DFT results

## In6Te3Se2S (Cm)
hybrid DFT (HSE06) results
remark: doubtful: it includes the strain energy of another functional's geometry
energy of mixing from In6Se5S and In6Te5S in the Cm structure: 6.067 meV/atom